Relaxed structures from a DFT study of Nb at the coincidence interface of Ru(0001) with Al-terminated α-Al2O3(0001)

They can include metastable forms and reference structures, such as a clean host or a free molecule. Learned potentials proposed many of the starting structures, and made any amorphous part.

A periodic cell (Al32NbO48Ru83), relaxed in r2SCAN with the first 28 atoms held:
164
Lattice="8.113 4.684 0 -8.113 4.684 0 0 0 24.559" pbc="T T T"
O 1.325 0.843 20.121
O 0.068 3.117 20.121
O 2.665 3.068 20.121
O -2.732 3.185 20.121
O 5.381 3.185 20.121
O -1.391 5.41 20.121
O 6.722 5.41 20.121
O -3.988 5.459 20.121
O 1.325 5.527 20.121
O 4.125 5.459 20.121
O 0.068 7.801 20.121
O 2.665 7.752 20.121
Al -1.352 2.343 20.735
Al -5.408 4.685 20.735
Al 2.705 4.685 20.735
Al -1.352 7.027 20.735
Ru 0.008 1.559 23.191
Ru 2.704 1.57 23.191
Ru -4.048 3.901 23.191
Ru -1.353 3.912 23.191
Ru 1.346 3.899 23.191
Ru 4.064 3.901 23.191
Ru 6.76 3.912 23.191
Ru -2.71 6.241 23.191
Ru 0.008 6.243 23.191
Ru 5.403 6.241 23.191
Ru 2.704 6.254 23.191
Ru 1.346 8.583 23.191
Ru -4.053 2.341 0.693
Ru -1.35 2.341 0.661
Ru 1.356 2.344 0.699
Ru -8.109 4.683 0.692
Ru -5.406 4.683 0.663
Ru -2.701 4.684 0.698
Ru 0.005 4.682 0.695
Ru 2.707 4.683 0.661
Ru 5.412 4.683 0.699
Ru -4.052 7.025 0.691
Ru -1.349 7.025 0.662
Ru 1.356 7.026 0.697
Ru -2.7 1.558 2.813
Ru 0.004 1.558 2.815
Ru -4.051 3.899 2.815
Ru -1.348 3.9 2.814
Ru 1.356 3.899 2.823
Ru 4.061 3.898 2.815
Ru -5.402 6.244 2.814
Ru -2.702 6.243 2.814
Ru 0.006 6.243 2.814
Ru 2.708 6.244 2.814
Ru -1.347 8.585 2.815
Ru 1.355 8.583 2.814
Ru -4.048 2.338 4.951
Ru -1.343 2.339 4.952
Ru 1.361 2.338 4.958
Ru -8.105 4.679 4.95
Ru -5.4 4.678 4.95
Ru -2.697 4.68 4.956
Ru 0.009 4.679 4.953
Ru 2.713 4.679 4.952
Ru 5.419 4.68 4.956
Ru -4.048 7.022 4.954
Ru -1.344 7.022 4.95
Ru 1.36 7.021 4.959
Ru -2.694 1.556 7.094
Ru -0.002 1.552 7.083
Ru -4.044 3.895 7.086
Ru -1.343 3.89 7.084
Ru 1.359 3.899 7.103
Ru 4.075 3.884 7.082
Ru -5.383 6.238 7.081
Ru -2.694 6.239 7.098
Ru 0.016 6.243 7.083
Ru 2.71 6.251 7.083
Ru -1.339 8.579 7.086
Ru 1.361 8.581 7.093
Ru -4.036 2.34 9.232
Ru -1.336 2.343 9.236
Ru 1.37 2.333 9.2
Ru -5.393 4.668 9.216
Ru -2.69 4.676 9.226
Ru 0.015 4.676 9.238
Ru 2.722 4.675 9.2
Ru 5.431 4.68 9.215
Ru -1.336 7.019 9.227
Ru 1.36 7.013 9.235
Ru 0.013 9.353 9.232
Ru -4.043 7.019 9.25
Ru 0.003 1.597 11.268
Ru -1.387 3.87 11.302
Nb 1.422 3.859 11.338
Ru -4.043 3.959 11.284
Ru 4.105 3.953 11.28
Ru -5.431 6.186 11.278
Ru -2.635 6.203 11.276
Ru 2.673 6.233 11.268
Ru 5.471 6.205 11.274
Ru 0.02 6.293 11.302
Ru 1.416 8.548 11.273
Ru -1.397 8.557 11.284
Al -4.054 2.349 13.266
Al 8.112 4.683 13.264
Al -4.05 7.022 13.25
O 1.413 3.843 13.545
Al -0.074 4.73 13.459
O 2.577 1.543 13.601
O 0.032 1.688 13.594
O -1.522 3.846 13.589
O 6.629 3.884 13.606
O -4.035 4.034 13.603
O 4.08 4.023 13.597
O 5.49 6.147 13.602
O -2.609 6.154 13.601
O 2.58 6.218 13.591
O 0.028 6.424 13.59
O 1.446 8.508 13.599
Al -1.363 2.329 14.579
Al -5.414 4.694 14.58
Al 2.701 4.692 14.573
Al -1.366 7.049 14.586
Al 1.348 2.334 14.843
Al -2.727 4.68 14.847
Al 5.399 4.688 14.844
Al 1.352 7.048 14.841
O -0.088 3.105 15.718
O 2.701 3.227 15.739
O 1.406 5.409 15.717
O -1.329 5.545 15.712
O -1.347 0.883 15.758
O -2.631 3.063 15.757
O -5.402 3.226 15.755
O -6.688 5.412 15.752
O -4.152 5.43 15.754
O 3.955 5.425 15.754
O -2.631 7.752 15.757
O -0.096 7.772 15.76
Al -0.003 0.007 16.706
Al 4.05 2.345 16.701
Al -0.003 4.686 16.709
Al 4.049 7.028 16.704
Al -1.366 2.341 17.197
Al -5.411 4.685 17.197
Al 2.707 4.683 17.194
Al -1.352 7.04 17.201
O 0.019 1.46 17.948
O 1.244 3.943 17.946
O -1.268 3.978 17.947
O 0.018 6.136 17.948
O -2.808 6.28 17.946
O 2.78 6.319 17.948
O 2.787 1.639 17.951
O -4.037 3.794 17.954
O 4.077 3.792 17.951
O 6.843 3.986 17.957
O 5.294 6.281 17.955
O 1.242 8.628 17.955
Al 1.352 2.343 19.026
Al -2.705 4.685 19.026
Al 5.408 4.686 19.029
Al 1.352 7.028 19.027
Al 0 0.002 19.283
Al -4.057 2.343 19.283
Al 4.056 2.343 19.282
Al 0 4.685 19.284

A periodic cell (Al32NbO48Ru83), relaxed in r2SCAN with the first 28 atoms held:
164
Lattice="8.113 4.684 0 -8.113 4.684 0 0 0 24.559" pbc="T T T"
O 1.325 0.843 20.121
O 0.068 3.117 20.121
O 2.665 3.068 20.121
O -2.732 3.185 20.121
O 5.381 3.185 20.121
O -1.391 5.41 20.121
O 6.722 5.41 20.121
O -3.988 5.459 20.121
O 1.325 5.527 20.121
O 4.125 5.459 20.121
O 0.068 7.801 20.121
O 2.665 7.752 20.121
Al -1.352 2.343 20.735
Al -5.408 4.685 20.735
Al 2.705 4.685 20.735
Al -1.352 7.027 20.735
Ru 0.008 1.559 23.191
Ru 2.704 1.57 23.191
Ru -4.048 3.901 23.191
Ru -1.353 3.912 23.191
Ru 1.346 3.899 23.191
Ru 4.064 3.901 23.191
Ru 6.76 3.912 23.191
Ru -2.71 6.241 23.191
Ru 0.008 6.243 23.191
Ru 5.403 6.241 23.191
Ru 2.704 6.254 23.191
Ru 1.346 8.583 23.191
Ru 0.001 0.001 0.7
Ru -4.054 2.342 0.691
Ru -1.351 2.343 0.662
Ru 1.354 2.342 0.698
Ru 4.057 2.343 0.691
Ru -5.408 4.685 0.662
Ru -2.704 4.685 0.7
Ru 0.001 4.686 0.691
Ru 2.705 4.685 0.665
Ru 5.41 4.686 0.698
Ru -1.351 7.027 0.662
Ru 1.353 7.027 0.698
Ru 0 1.561 2.821
Ru 2.703 1.563 2.819
Ru -6.762 3.903 2.821
Ru -4.056 3.902 2.814
Ru -1.352 3.906 2.814
Ru 1.35 3.904 2.813
Ru 4.056 3.902 2.813
Ru 6.76 3.905 2.821
Ru -2.707 6.245 2.813
Ru 0.001 6.246 2.819
Ru 2.705 6.247 2.813
Ru 5.408 6.245 2.819
Ru -1.359 2.345 4.944
Ru -5.404 4.689 4.944
Ru 5.402 4.689 4.95
Ru -1.352 7.02 4.944
Ru -0.001 0 4.975
Ru -4.058 2.343 4.95
Ru 1.359 2.345 4.95
Ru 4.057 2.343 4.95
Ru -2.705 4.685 4.959
Ru -0.001 4.684 4.95
Ru 2.704 4.685 4.953
Ru 1.351 7.02 4.95
Ru -2.702 1.561 7.096
Ru 0 1.578 7.081
Ru 2.702 1.561 7.097
Ru -6.747 3.896 7.081
Ru -4.058 3.899 7.094
Ru -1.348 3.906 7.094
Ru 1.347 3.906 7.094
Ru 4.057 3.898 7.094
Ru 6.746 3.896 7.081
Ru -2.709 6.25 7.094
Ru 0.001 6.249 7.096
Ru 2.708 6.249 7.094
Ru -4.054 2.341 9.245
Ru 4.054 2.342 9.245
Ru -1.372 2.362 9.235
Ru 1.373 2.362 9.233
Ru -5.381 4.693 9.234
Ru -2.704 4.686 9.232
Ru 0 4.688 9.245
Ru 2.705 4.685 9.233
Ru 5.382 4.694 9.233
Ru -1.358 6.999 9.234
Ru 1.359 7 9.234
Nb -0.001 0.001 9.301
Ru 2.637 1.528 11.288
Ru 0.004 1.681 11.319
Ru 6.657 3.848 11.319
Ru -1.408 3.886 11.284
Ru 1.406 3.881 11.284
Ru -4.043 3.962 11.284
Ru 4.052 3.963 11.285
Ru -2.66 6.207 11.284
Ru 2.657 6.213 11.285
Ru 5.474 6.205 11.288
Ru 0.005 6.324 11.288
Ru 1.454 8.527 11.319
Al 0 0.001 13.246
Al -4.055 2.343 13.282
Al 4.057 2.342 13.282
Al 0 4.686 13.282
O 2.577 1.526 13.588
O 0.035 1.681 13.603
O 1.445 3.812 13.594
O -1.477 3.868 13.593
O 6.641 3.875 13.604
O -4.024 4.031 13.593
O 4.091 4.031 13.594
O -2.609 6.156 13.593
O 2.579 6.213 13.594
O 5.505 6.154 13.587
O 0.033 6.375 13.588
O 1.438 8.5 13.604
Al -1.351 2.341 14.579
Al -5.41 4.685 14.579
Al 2.705 4.685 14.577
Al -1.35 7.028 14.579
Al 1.352 2.341 14.844
Al -2.704 4.685 14.84
Al 5.411 4.685 14.845
Al 1.352 7.029 14.844
O -2.628 3.066 15.744
O -0.088 3.086 15.748
O -5.397 3.22 15.748
O 2.717 3.219 15.746
O -4.144 5.429 15.745
O 1.429 5.408 15.746
O 3.968 5.428 15.746
O -1.339 5.56 15.745
O -2.626 7.75 15.748
O -1.343 0.881 15.753
O -6.678 5.409 15.754
O -0.089 7.765 15.754
Al 0.001 0.001 16.699
Al -4.056 2.344 16.7
Al 4.058 2.342 16.7
Al 0 4.685 16.7
Al -1.351 2.341 17.193
Al -5.409 4.686 17.193
Al 2.705 4.685 17.192
Al -1.35 7.028 17.193
O 0.023 1.452 17.953
O 2.791 1.636 17.953
O -4.035 3.795 17.951
O 4.079 3.794 17.951
O 1.247 3.94 17.951
O -1.267 3.977 17.951
O 6.846 3.979 17.953
O 0.022 6.135 17.953
O -2.809 6.282 17.951
O 2.789 6.32 17.951
O 5.302 6.283 17.953
O 1.246 8.624 17.953
Al 1.353 2.343 19.023
Al -2.704 4.685 19.022
Al 5.409 4.685 19.023
Al 1.353 7.027 19.023
Al 0.001 0.001 19.278
Al -4.056 2.343 19.279
Al 4.057 2.343 19.279
Al 0.001 4.685 19.279

A periodic cell (Al32NbO48Ru83), relaxed in r2SCAN with the first 28 atoms held:
164
Lattice="8.113 4.684 0 -8.113 4.684 0 0 0 24.559" pbc="T T T"
O 1.325 0.843 20.121
O 0.068 3.117 20.121
O 2.665 3.068 20.121
O -2.732 3.185 20.121
O 5.381 3.185 20.121
O -1.391 5.41 20.121
O 6.722 5.41 20.121
O -3.988 5.459 20.121
O 1.325 5.527 20.121
O 4.125 5.459 20.121
O 0.068 7.801 20.121
O 2.665 7.752 20.121
Al -1.352 2.343 20.735
Al -5.408 4.685 20.735
Al 2.705 4.685 20.735
Al -1.352 7.027 20.735
Ru 0.008 1.559 23.191
Ru 2.704 1.57 23.191
Ru -4.048 3.901 23.191
Ru -1.353 3.912 23.191
Ru 1.346 3.899 23.191
Ru 4.064 3.901 23.191
Ru 6.76 3.912 23.191
Ru -2.71 6.241 23.191
Ru 0.008 6.243 23.191
Ru 5.403 6.241 23.191
Ru 2.704 6.254 23.191
Ru 1.346 8.583 23.191
Ru 0.002 0.001 0.691
Ru -4.055 2.343 0.693
Ru -1.351 2.344 0.661
Ru 1.353 2.343 0.704
Ru 4.057 2.344 0.691
Ru -5.408 4.685 0.661
Ru -2.702 4.685 0.697
Ru 0.001 4.685 0.691
Ru 2.705 4.685 0.661
Ru 5.409 4.685 0.696
Ru -1.351 7.027 0.664
Ru 1.353 7.028 0.697
Ru 0 1.561 2.819
Ru 2.704 1.563 2.819
Ru -6.763 3.904 2.818
Ru -4.055 3.902 2.813
Ru -1.351 3.905 2.818
Ru 1.351 3.903 2.819
Ru 4.056 3.902 2.818
Ru 6.76 3.905 2.812
Ru -2.705 6.245 2.812
Ru 0 6.246 2.812
Ru 2.704 6.248 2.813
Ru 5.406 6.245 2.812
Ru -1.358 2.348 4.943
Ru 4.061 2.347 4.943
Ru -5.411 4.678 4.943
Ru -0.007 4.686 4.942
Ru 2.712 4.687 4.943
Ru 0.001 9.361 4.943
Ru -4.057 2.342 4.95
Ru 1.352 2.343 4.976
Ru -2.705 4.686 4.957
Ru 5.41 4.685 4.956
Ru -1.353 7.027 4.952
Ru 1.352 7.026 4.957
Ru -0.018 1.548 7.076
Ru -6.764 3.911 7.095
Ru -4.053 3.904 7.091
Ru -1.345 3.905 7.095
Ru 1.349 3.926 7.077
Ru 4.053 3.898 7.096
Ru 6.76 3.907 7.092
Ru -5.389 6.237 7.077
Ru -2.707 6.245 7.093
Ru 0.002 6.245 7.092
Ru 2.702 6.249 7.091
Ru 5.407 6.243 7.091
Ru -4.057 2.342 9.248
Ru -1.381 2.353 9.231
Ru -5.402 4.656 9.232
Ru -2.702 4.684 9.227
Ru 2.727 4.705 9.231
Ru 5.407 4.684 9.227
Ru -1.352 7.027 9.237
Ru 1.353 7.03 9.227
Nb 1.351 2.342 9.26
Ru -0.022 4.704 9.251
Ru -4.03 7.036 9.251
Ru -0.005 9.34 9.25
Ru -0.026 1.6 11.307
Ru -6.705 3.881 11.284
Ru -1.4 3.869 11.284
Ru 1.398 3.908 11.307
Ru 6.694 3.875 11.287
Ru -4.043 3.966 11.282
Ru 4.051 3.964 11.284
Ru -5.428 6.205 11.308
Ru -2.645 6.204 11.286
Ru 2.646 6.228 11.283
Ru 5.455 6.205 11.283
Ru 0.009 6.318 11.285
Al -0.001 0.002 13.294
Al -4.056 2.343 13.282
Al 0.003 4.686 13.294
Al -4.056 7.025 13.294
O 2.576 1.534 13.609
O 0.041 1.689 13.61
O 1.442 3.807 13.609
O -1.478 3.868 13.59
O 6.633 3.869 13.592
O -4.024 4.032 13.595
O 4.089 4.032 13.59
O -2.609 6.153 13.592
O 2.579 6.211 13.595
O 5.504 6.155 13.595
O 0.034 6.375 13.592
O 1.448 8.497 13.59
Al -1.35 2.343 14.58
Al -5.408 4.686 14.58
Al 2.704 4.684 14.58
Al -1.351 7.027 14.578
Al -2.705 4.684 14.842
Al 5.409 4.686 14.842
Al 1.354 7.027 14.842
Al 1.353 2.343 14.85
O -1.341 0.876 15.749
O -2.626 3.066 15.748
O -5.397 3.22 15.748
O -4.143 5.428 15.749
O 1.429 5.409 15.749
O 3.968 5.428 15.748
O -1.339 5.561 15.745
O -2.627 7.749 15.746
O -0.088 7.771 15.745
O -0.091 3.086 15.755
O 2.718 3.222 15.755
O -6.681 5.405 15.755
Al 0 0.001 16.703
Al -4.056 2.343 16.701
Al 4.058 2.343 16.703
Al 0.001 4.686 16.703
Al -1.351 2.344 17.193
Al -5.409 4.685 17.193
Al 2.706 4.684 17.193
Al -1.352 7.027 17.192
O 0.022 1.452 17.954
O 2.79 1.636 17.954
O -4.035 3.794 17.952
O 4.08 3.794 17.954
O 1.246 3.941 17.954
O -1.268 3.979 17.953
O 6.846 3.977 17.952
O 0.022 6.136 17.952
O -2.809 6.283 17.952
O 2.79 6.319 17.952
O 5.303 6.283 17.952
O 1.246 8.623 17.953
Al 1.353 2.343 19.023
Al -2.704 4.685 19.023
Al 5.409 4.685 19.023
Al 1.353 7.027 19.023
Al 0.001 0.001 19.279
Al -4.056 2.343 19.278
Al 4.057 2.343 19.279
Al 0.001 4.685 19.279

A periodic cell (Al32NbO48Ru83), relaxed in r2SCAN with the first 28 atoms held:
164
Lattice="8.113 4.684 0 -8.113 4.684 0 0 0 24.559" pbc="T T T"
O 1.325 0.843 20.121
O 0.068 3.117 20.121
O 2.665 3.068 20.121
O -2.732 3.185 20.121
O 5.381 3.185 20.121
O -1.391 5.41 20.121
O 6.722 5.41 20.121
O -3.988 5.459 20.121
O 1.325 5.527 20.121
O 4.125 5.459 20.121
O 0.068 7.801 20.121
O 2.665 7.752 20.121
Al -1.352 2.343 20.735
Al -5.408 4.685 20.735
Al 2.705 4.685 20.735
Al -1.352 7.027 20.735
Ru 0.008 1.559 23.191
Ru 2.704 1.57 23.191
Ru -4.048 3.901 23.191
Ru -1.353 3.912 23.191
Ru 1.346 3.899 23.191
Ru 4.064 3.901 23.191
Ru 6.76 3.912 23.191
Ru -2.71 6.241 23.191
Ru 0.008 6.243 23.191
Ru 5.403 6.241 23.191
Ru 2.704 6.254 23.191
Ru 1.346 8.583 23.191
Ru 0.001 0.001 0.691
Ru -4.055 2.344 0.691
Ru -1.351 2.343 0.666
Ru 1.353 2.344 0.697
Ru 4.058 2.343 0.693
Ru -5.407 4.685 0.661
Ru -2.703 4.685 0.697
Ru 0.002 4.685 0.692
Ru 2.704 4.685 0.661
Ru 5.41 4.685 0.697
Ru -1.351 7.028 0.661
Ru 1.353 7.027 0.699
Ru -2.706 1.562 2.819
Ru 0 1.561 2.818
Ru 2.706 1.563 2.812
Ru -4.055 3.902 2.818
Ru -1.352 3.905 2.818
Ru 1.35 3.903 2.818
Ru 4.056 3.902 2.812
Ru 6.761 3.906 2.818
Ru -2.706 6.247 2.812
Ru 0.001 6.246 2.812
Ru 2.703 6.247 2.812
Ru 1.352 8.587 2.812
Ru -4.063 2.347 4.942
Ru 1.358 2.348 4.948
Ru 4.056 2.343 4.95
Ru -2.711 4.687 4.948
Ru 0.007 4.687 4.942
Ru 5.41 4.677 4.948
Ru -0.002 9.362 4.942
Ru -1.353 2.343 4.971
Ru -5.41 4.685 4.95
Ru 2.705 4.686 4.95
Ru -1.352 7.026 4.95
Ru 1.352 7.027 4.957
Ru 0.018 1.549 7.076
Ru -6.761 3.907 7.092
Ru -4.052 3.899 7.095
Ru -1.35 3.927 7.076
Ru 1.345 3.905 7.096
Ru 4.053 3.905 7.091
Ru 6.765 3.911 7.095
Ru -5.408 6.243 7.091
Ru -2.703 6.249 7.091
Ru -0.003 6.245 7.092
Ru 2.706 6.245 7.092
Ru 5.388 6.238 7.076
Ru 4.056 2.343 9.248
Ru 1.381 2.353 9.23
Ru -5.406 4.684 9.228
Ru -2.726 4.706 9.23
Ru 2.703 4.684 9.229
Ru 5.403 4.655 9.229
Ru -1.351 7.03 9.228
Ru 1.353 7.027 9.236
Nb -1.353 2.343 9.26
Ru 0.021 4.705 9.25
Ru 4.028 7.037 9.25
Ru 0.006 9.341 9.25
Ru 0.035 1.599 11.306
Ru -6.698 3.87 11.285
Ru -1.4 3.917 11.306
Ru 1.397 3.863 11.285
Ru 6.703 3.888 11.285
Ru -4.041 3.965 11.285
Ru 4.052 3.965 11.283
Ru -5.458 6.212 11.283
Ru -2.648 6.221 11.282
Ru 2.642 6.211 11.287
Ru 5.423 6.199 11.305
Ru 0.001 6.319 11.286
Al 0.002 0.003 13.295
Al -4.055 2.341 13.294
Al 4.058 2.343 13.281
Al -0.001 4.685 13.294
O 2.578 1.529 13.595
O 0.029 1.69 13.608
O 1.447 3.812 13.59
O -1.476 3.865 13.608
O 6.634 3.869 13.589
O -4.022 4.032 13.589
O 4.092 4.031 13.595
O -2.61 6.153 13.595
O 2.578 6.21 13.592
O 5.506 6.158 13.608
O 0.033 6.375 13.592
O 1.449 8.496 13.592
Al -1.351 2.343 14.589
Al -5.406 4.686 14.578
Al 2.705 4.684 14.578
Al -1.353 7.028 14.578
Al 1.352 2.342 14.844
Al -2.702 4.684 14.844
Al 5.409 4.687 14.844
Al 1.353 7.027 14.841
O -5.395 3.219 15.745
O 2.716 3.22 15.748
O -6.681 5.406 15.749
O -4.144 5.427 15.748
O 1.429 5.407 15.745
O 3.966 5.428 15.749
O -1.339 5.564 15.749
O -2.625 7.75 15.748
O -0.087 7.772 15.744
O -1.341 0.876 15.755
O -2.627 3.067 15.755
O -0.086 3.085 15.755
Al 0.001 0.001 16.703
Al -4.056 2.343 16.703
Al 4.057 2.343 16.701
Al 0.001 4.685 16.703
Al -1.352 2.343 17.198
Al -5.408 4.685 17.192
Al 2.705 4.685 17.192
Al -1.352 7.026 17.192
O 0.023 1.452 17.954
O 2.79 1.636 17.952
O -4.035 3.794 17.953
O 4.079 3.794 17.952
O 1.247 3.942 17.953
O -1.267 3.979 17.954
O 6.847 3.977 17.953
O 0.023 6.137 17.952
O -2.81 6.282 17.952
O 2.789 6.32 17.952
O 5.302 6.282 17.954
O 1.247 8.624 17.952
Al 1.353 2.343 19.023
Al -2.704 4.685 19.023
Al 5.409 4.684 19.023
Al 1.353 7.027 19.023
Al 0.001 0.001 19.279
Al -4.056 2.343 19.279
Al 4.057 2.343 19.279
Al 0.001 4.685 19.279

A slab (Al32NbO48Ru83), relaxed in r2SCAN with the first 28 atoms held:
164
Lattice="8.113 4.684 0 -8.113 4.684 0 0 0 35.43" pbc="T T F"
O 1.324 0.843 13.208
O 0.068 3.117 13.208
O 2.665 3.068 13.208
O -2.732 3.185 13.208
O 5.381 3.185 13.208
O -1.392 5.41 13.208
O 6.721 5.41 13.208
O -3.989 5.459 13.208
O 1.324 5.527 13.208
O 4.124 5.459 13.208
O 0.068 7.801 13.208
O 2.665 7.752 13.208
Al -1.352 2.343 13.822
Al -5.409 4.685 13.822
Al 2.704 4.685 13.822
Al -1.352 7.027 13.822
Ru 0.008 1.559 16.278
Ru 2.703 1.57 16.278
Ru -4.049 3.901 16.278
Ru -1.353 3.912 16.278
Ru 1.346 3.899 16.278
Ru 4.064 3.901 16.278
Ru 6.76 3.912 16.278
Ru -2.711 6.241 16.278
Ru 0.008 6.243 16.278
Ru 5.402 6.241 16.278
Ru 2.703 6.254 16.278
Ru 1.346 8.583 16.278
Al 0 0.001 6.501
Al -4.056 2.343 6.501
Al 4.057 2.343 6.501
Al 0 4.685 6.501
O 2.595 1.543 6.691
O 0.039 1.667 6.691
O 1.423 3.818 6.691
O -1.462 3.885 6.691
O 6.651 3.885 6.691
O -4.018 4.009 6.691
O 4.095 4.009 6.691
O -2.633 6.16 6.691
O 2.595 6.228 6.691
O 5.48 6.16 6.691
O 0.039 6.351 6.691
O 1.423 8.502 6.691
Al -1.352 2.343 7.595
Al -5.409 4.685 7.595
Al 2.704 4.685 7.595
Al -1.352 7.027 7.595
Al 1.352 2.343 7.853
Al -2.704 4.685 7.853
Al 5.409 4.685 7.853
Al 1.352 7.027 7.853
O -1.35 0.883 8.859
O -2.617 3.071 8.859
O -0.089 3.074 8.859
O -5.407 3.225 8.859
O 2.706 3.225 8.859
O -6.673 5.413 8.859
O -4.145 5.416 8.859
O 1.44 5.413 8.859
O 3.968 5.416 8.859
O -1.35 5.567 8.859
O -2.617 7.755 8.859
O -0.089 7.758 8.859
Al 0 0.001 9.742
Al -4.056 2.343 9.742
Al 4.057 2.343 9.742
Al 0 4.685 9.742
Al -1.352 2.343 10.195
Al -5.409 4.685 10.195
Al 2.704 4.685 10.195
Al -1.352 7.027 10.195
O 0.01 1.455 11.059
O 2.792 1.625 11.059
O -4.046 3.797 11.059
O 4.067 3.797 11.059
O 1.254 3.949 11.059
O -1.264 3.967 11.059
O 6.849 3.967 11.059
O 0.01 6.139 11.059
O -2.802 6.291 11.059
O 2.792 6.309 11.059
O 5.311 6.291 11.059
O 1.254 8.633 11.059
Al 1.352 2.343 12.045
Al -2.704 4.685 12.045
Al 5.409 4.685 12.045
Al 1.352 7.027 12.044
Al 0 0.001 12.316
Al -4.056 2.343 12.316
Al 4.057 2.343 12.316
Al 0 4.685 12.316
Ru 0 0.001 18.331
Ru -4.057 2.343 18.331
Ru -1.353 2.342 18.305
Ru 1.352 2.345 18.334
Ru 4.057 2.343 18.331
Ru -5.409 4.685 18.306
Ru -2.704 4.685 18.334
Ru 0.002 4.684 18.33
Ru 2.702 4.684 18.305
Ru 5.409 4.685 18.334
Ru -1.353 7.027 18.306
Ru 1.352 7.027 18.335
Ru -2.706 1.562 20.46
Ru -0.003 1.562 20.461
Ru 2.703 1.563 20.461
Ru -4.058 3.903 20.461
Ru -1.354 3.903 20.461
Ru 1.349 3.903 20.476
Ru 4.055 3.902 20.461
Ru 6.759 3.904 20.461
Ru -2.708 6.246 20.46
Ru 0 6.246 20.461
Ru 2.701 6.247 20.461
Ru 1.35 8.586 20.46
Ru -4.058 2.343 22.601
Ru -1.354 2.343 22.604
Ru 1.35 2.343 22.604
Ru 4.054 2.343 22.608
Ru -5.41 4.684 22.597
Ru -2.708 4.684 22.601
Ru -0.002 4.685 22.603
Ru 2.702 4.684 22.599
Ru 5.407 4.684 22.601
Ru 8.11 4.684 22.6
Ru -1.354 7.027 22.597
Ru 1.35 7.027 22.609
Ru -2.705 1.563 24.742
Ru -0.008 1.565 24.732
Ru 2.707 1.565 24.732
Ru -4.059 3.904 24.737
Ru -1.355 3.898 24.732
Ru 4.054 3.899 24.733
Ru 6.758 3.904 24.737
Ru -2.708 6.247 24.742
Ru 0.002 6.249 24.732
Ru 2.697 6.249 24.733
Ru 1.35 8.587 24.742
Ru 1.35 3.904 24.759
Ru -4.051 2.346 26.869
Ru -1.346 2.348 26.889
Ru 1.352 2.348 26.888
Ru 4.05 2.348 26.891
Ru -5.41 4.683 26.867
Ru -2.708 4.689 26.869
Ru 0.003 4.685 26.887
Ru 2.701 4.685 26.885
Ru 5.413 4.69 26.869
Ru -1.356 7.029 26.867
Ru 1.352 7.021 26.891
Ru 0.001 9.366 26.869
Ru -0.029 1.53 28.932
Ru -2.707 1.562 28.923
Ru -6.76 3.908 28.922
Ru -4.056 3.905 28.93
Ru -1.396 3.898 28.932
Ru 4.1 3.899 28.931
Ru 6.76 3.906 28.93
Ru -5.381 6.215 28.931
Ru -2.702 6.247 28.922
Ru -0.014 6.288 28.931
Ru 2.72 6.289 28.931
Nb 1.351 3.905 29.047
